Simulation summary

According to PBE, ScFeSi3 (Cmmm) has a formation energy of -0.49 eV per atom.
According to HSE06@PBE, Ga2AlP3 (P3m1) (under biaxial strain of +2% in the (0001) plane) has a theoretical minimum direct energy gap of 2.331 eV.